compound  case  functional  remark  quadrupole coupling C_Q of ⁷¹Ga [MHz]
reduced-density amorphous InGaZnO4 (ρ = 5.53 g cm⁻³)  Ga atom (bonded to 4 O at 1.80 to 1.87 Å), defect-free, melt-quenched sample 4  HSE06 on r²SCAN geometries  such values missed their lab check; a learned potential made the glass; the sign means little, as η is near 1  -18.3